DFT results

Q: What does transition-state theory on rev-vdW-DF2//r²SCAN+rVV10 give for the reaction OH* + FC6H4NH2 → C6H5FN* + H2O on methylated amorphous SiO2 (a model of SiOCH), with 2.8 Si-CH3 and 1.4 OH per nm² (1.45 nm² cell, gas at 10 Pa) (remark: this method missed its lab check on sticking probabilities; one patch of a glass that a learned potential made; the slab may have a lower form; with estimated vibrations)?
A: The Ea(from adsorbed state, 250 °C) in the Arrhenius rate law is 1.71 eV, the log10 k_fwd (k_fwd in s⁻¹, adsorbed reactant) at 250 °C is -4.5, the log10(k_rev/s⁻¹) at 250 °C is 2.9 and the log10 of the probability of reaction per gas-surface collision at 250 °C is -14.6.

Q: What does transition-state theory on r²SCAN+rVV10 give for the reaction O-H* + Hf(NMe2)4 → O-Hf(NMe2)3* + HNMe2 (Hf(NMe2)4 = tetrakis(dimethylamido)hafnium) at a full inhibitor layer of (dimethylamino)trimethylsilane (bound by SiMe3(NMe2) + H* → SiC3H9* + C2H7N; 2.0 per nm²) on OH- and NH-terminated β-Si₃N₄(0001) (6.0 OH/nm², 6.0 NH/nm²) (surface cell area 1.50 nm², p = 10 Pa) (remark: not checked against measurements; from a constrained structure, not a true saddle; the slab has a lower form; with estimated vibrations)?
A: The Ea(from adsorbed state, 250 °C) in the Arrhenius rate law is 1.10 eV, the log10 A (s⁻¹), reaction from the adsorbed state, 250 °C is 12.4, the log10 k_fwd (k_fwd in s⁻¹, adsorbed reactant) at 250 °C is 1.7, the log10(k_rev/s⁻¹) at 250 °C is 10.7 and the log10 of the probability of reaction per gas-surface collision at 250 °C is -13.1.